DFT results

Formula & Symmetry & Case & Functional & Remark & Result \\
\hline
monoclinic VNiGe & P2$_{1}$/m, no. 11 & - & DFT (LDA) & - & DOS within ~0.2 eV of E$_{F}$ 0.601 states/eV per atom \\
ScNiC$_{2}$ & - & slab model of the (100) surface, about 8 Å thick, with Co for the outermost Ni & HISS & - & DOS within ~0.2 eV of E$_{F}$ 0.230 states/eV per atom \\
tetragonal Pd$_{3}$Ni & I4/mmm, no. 139 & - & vdW-DF-cx & - & DOS within ~0.2 eV of E$_{F}$ 1.679 states/eV per atom; average Fermi velocity 2.574 10⁵ m/s; spin polarization near E$_{F}$ -61.12 %; largest atomic spin magnetic moment 0.875 μB \\
tetragonal Ba$_{4}$MgIn(1 1 0) & P4/mmm, no. 123 & 9.0 Å film & DFT-HSE06 & doubtful & DOS within ~0.2 eV of E$_{F}$ 0.959 states/eV per atom \\
tetragonal CaAu$_{2}$GaGe(1 0 0) & P4/nmm, no. 129 & 8.6 Å film & DFT-HSE06 & doubtful & DOS within ~0.2 eV of E$_{F}$ 0.392 states/eV per atom \\
tetragonal CoNi$_{2}$Al$_{2}$(0 0 1) & I4/mmm, no. 139 & 21.5 Å film & DFT-PBEsol & - & DOS within ~0.2 eV of E$_{F}$ 0.577 states/eV per atom \\
BaCa2Mg2Sn2 & R-3m & - & DFT-PBEsol & - & DOS within ~0.2 eV of E$_{F}$ 0.256 states/eV per atom; G$_{H}$ 24.33 GPa; E$_{VRH}$ 58.54 GPa; C$_{11}$ 71.61 GPa; C$_{12}$ 16.34 GPa; C$_{13}$ 17.54 GPa \\
HfPd2Au6 & C2/m & - & r2SCAN+SOC & - & DOS within ~0.2 eV of E$_{F}$ 0.339 states/eV per atom \\
tetragonal YCuBC(1 0 0) & P4/nmm, no. 129 & 5.3 Å film & DFT (LDA) & - & DOS within ~0.2 eV of E$_{F}$ 0.277 states/eV per atom \\
cubic NbNiCuAl & F$\bar{4}$3m, no. 216 & - & HSE12 & - & DOS within ~0.2 eV of E$_{F}$ 0.344 states/eV per atom; average Fermi velocity 6.136 10⁵ m/s \\
rhombohedral Rh$_{2}$Cu$_{2}$Zn$_{3}$ & R$\bar{3}$m, no. 166 & - & MS-PBEl & - & DOS within ~0.2 eV of E$_{F}$ 0.457 states/eV per atom \\
trigonal BaSc$_{2}$S$_{3}$ & P$\bar{3}$m1, no. 164 & - & DFT-PBEsol & - & DOS within ~0.2 eV of E$_{F}$ 0.445 states/eV per atom; G$_{H}$ 47.00 GPa; E$_{VRH}$ 118.5 GPa; C$_{11}$ 134.9 GPa; C$_{12}$ 39.12 GPa; C$_{13}$ 65.65 GPa \\
trigonal MgY$_{2}$Rh$_{3}$(10$\bar{1}$0) & P$\bar{3}$m1, no. 164 & 12.1 Å film & rev-vdW-DF2 & doubtful & DOS within ~0.2 eV of E$_{F}$ 0.391 states/eV per atom \\
triclinic CuClI(1 0 0) & P$\bar{1}$, no. 2 & 12.1 Å film & DFT-r2SCAN & - & DOS within ~0.2 eV of E$_{F}$ 0.946 states/eV per atom \\
Nb2Ru & I4/mmm & - & DFT-HSE06 & - & DOS within ~0.2 eV of E$_{F}$ 0.559 states/eV per atom; average Fermi velocity 5.448 10⁵ m/s \\
Nb2WTiO8 & Cmmm & (010) surface, 10.3 Å film & DFT-HSE06 & - & DOS within ~0.2 eV of E$_{F}$ 0.266 states/eV per atom \\
tetragonal BaMn$_{2}$Ge$_{2}$(1 0 0) & I4/mmm, no. 139 & 6.0 Å film & HSEsol & - & DOS within ~0.2 eV of E$_{F}$ 0.304 states/eV per atom; spin polarization near E$_{F}$ 4.96 %; largest atomic spin magnetic moment 3.573 μB \\
orthorhombic TiMo$_{3}$(0 1 0) & Cmmm, no. 65 & 6.7 Å film & DFT-HSE06 & - & DOS within ~0.2 eV of E$_{F}$ 0.995 states/eV per atom \\
trigonal ZnIr$_{2}$Sn$_{2}$ & P$\bar{3}$m1, no. 164 & - & DFT-HSE06 & - & DOS within ~0.2 eV of E$_{F}$ 0.295 states/eV per atom \\
Zr$_{6}$CO$_{2}$ & - & slab model of the (10$\bar{1}$0) surface, about 15 Å thick (on the ordered crystal's own axes) & vdW-DF3-opt2 & - & DOS within ~0.2 eV of E$_{F}$ 0.847 states/eV per atom \\
Ni8P & I4/mmm & - & HSE12s & doubtful: the run may have ended in a false, metastable or unconverged electronic or spin state & DOS within ~0.2 eV of E$_{F}$ 0.249 states/eV per atom; spin polarization near E$_{F}$ -0.01 %; largest atomic spin magnetic moment 0.874 μB \\
V8Au & I4/mmm & - & HISS & - & DOS within ~0.2 eV of E$_{F}$ 0.662 states/eV per atom \\
HfZr4C4N & I4/mmm & (110) surface, 9.3 Å film & HSEsol & - & DOS within ~0.2 eV of E$_{F}$ 0.133 states/eV per atom \\
tetragonal YScGa & P4/nmm, no. 129 & - & r2SCAN+D3(BJ)+SOC & - & DOS within ~0.2 eV of E$_{F}$ 1.144 states/eV per atom \\
hexagonal ordered W$_{0.75}$Mo$_{0.25}$C(11$\bar{2}$0) & P$\bar{6}$m2, no. 187 & 7.2 Å film & DFT-PBEsol & doubtful & DOS within ~0.2 eV of E$_{F}$ 0.380 states/eV per atom \\
rhombohedral Hf$_{2}$GaN & R$\bar{3}$m, no. 166 & - & BLYP & - & DOS within ~0.2 eV of E$_{F}$ 0.359 states/eV per atom; average Fermi velocity 5.042 10⁵ m/s \\
tetragonal BaMnPF(1 0 0) & P4/nmm, no. 129 & 7.9 Å film & DFT (LDA) & - & DOS within ~0.2 eV of E$_{F}$ 0.779 states/eV per atom; spin polarization near E$_{F}$ -36.18 %; largest atomic spin magnetic moment 2.991 μB \\
Ba3Ni2O6 & I4/mmm & (101) surface, 3.8 Å film & PBEsol+SOC & - & DOS within ~0.2 eV of E$_{F}$ 0.504 states/eV per atom; largest atomic spin magnetic moment 0.769 μB; max. abs. orbital moment on a single atom 0.111 μB \\
rhombohedral Sc$_{2}$ZrN$_{2}$(11$\bar{2}$0) & R$\bar{3}$m, no. 166 & 9.6 Å film & r2SCAN+SOC & - & DOS within ~0.2 eV of E$_{F}$ 0.575 states/eV per atom \\
monoclinic V$_{2}$CuGa(0 1 0) & P2$_{1}$/m, no. 11 & 4.7 Å film & DFT-r2SCAN & - & DOS within ~0.2 eV of E$_{F}$ 0.675 states/eV per atom \\
rhombohedral Mg$_{8}$LaSb$_{6}$(10$\bar{1}$1) & R$\bar{3}$, no. 148 & 13.3 Å film & DFT-PBEsol & - & DOS within ~0.2 eV of E$_{F}$ 0.356 states/eV per atom \\
Fe & - & slab model of the (0001) surface, about 8 Å thick & DFT-r2SCAN & - & DOS within ~0.2 eV of E$_{F}$ 1.069 states/eV per atom; spin polarization near E$_{F}$ -75.05 %; largest atomic spin magnetic moment 2.801 μB \\